DFT results

- Ni₂Nb (space group Immm): TM volume 12.7 Å³/atom